Simulation summary

Q: What does AM05 give for TiRuCN (space group P-3m1) (remark: doubtful: it includes the strain energy of another functional's geometry)?
A: The ΔEf is -0.3 eV atom⁻¹.

Q: What does r2SCAN give for Y2SbTe (space group R3m)?
A: The ΔEf is -1.5 eV atom⁻¹.

Q: What does BEEF-vdW give for hexagonal Pd6GeSi2 (space group P-6)?
A: The DOS within ~0.2 eV of EF is 0.228 states/eV per atom.

Task: estimate the LDA result for monoclinic K2In2As2O (space group C2/m).
Answer: calculated E_gap 0.6 eV

Q: What does HSE06 give for ZrMoW4 (space group F-43m)?
A: The calculated E_gap is 0.0 eV.

Task: estimate the LDA result for pyrite-type MgSe2.
Answer: bulk modulus K 59 GPa

Q: What does PBEsol give for tetragonal TaPd2Zn (space group P4/mmm)?
A: The DOS within ~0.2 eV of EF is 0.477 states/eV per atom, the arithmetic mean of the Voigt and Reuss shear moduli is 80.96 GPa, the Hill Young's modulus EH is 213.2 GPa, the elastic tensor component C11 is 327.1 GPa, the elastic tensor component C12 is 104.7 GPa and the elastic tensor component C13 is 159.2 GPa.

Task: estimate the optB86b-vdW result for TaCo (space group Pm-3m) (on the lattice of VCo) (remark: without LO-TO splitting).
Answer: maximum zone-center phonon frequency (no LO-TO splitting) 239 cm-1

Q: What does LAK give for InAl4As3P2 (space group Imm2)?
A: The me* is 0.40 m0.

Task: estimate the HSE12+SOC result for hexagonal Ta3ZrC4 (space group P-6m2).
Answer: DOS within ~0.2 eV of EF 0.251 states/eV per atom

Q: What does HSE06 give for tetragonal NaBaTi2O6 (space group P4/mmm) (remark: without LO-TO splitting)?
A: The maximum zone-center phonon frequency (no LO-TO splitting) is 711 cm-1.

Task: estimate the PBEsol result for CaMn2As2 (space group P-3m1) (+3% biaxial strain in the (0001) plane, other dimensions held) (remark: not the ground state; without LO-TO splitting).
Answer: maximum zone-center phonon frequency (no LO-TO splitting) 277 cm-1

Task: estimate the PBEsol result for cubic Pt6CuSb (space group Fm-3m) (remark: doubtful: the average over energy may be far from the value at the Fermi level itself, and can even change the other way).
Answer: DOS within ~0.2 eV of EF 0.729 states/eV per atom

Q: What does HISS give for cubic Y2CuGa (space group Fm-3m)?
A: The elastic tensor component C44 is 50.75 GPa, the Hill-averaged Poisson ratio is 0.237, the longitudinal sound velocity vl (polycrystalline) is 4.780 km/s, the vt (polycrystal) is 2.807 km/s and the Debye temperature from elastic constants is 329.4 K.

Q: What does WC give for hexagonal ZrAuGe (space group P-6m2)?
A: The calculated E_gap is 0.0 eV.

Task: estimate the HISS result for LuTiNO2 (space group I212121) (on the lattice of LaTiNO2).
Answer: calculated E_gap 3.0 eV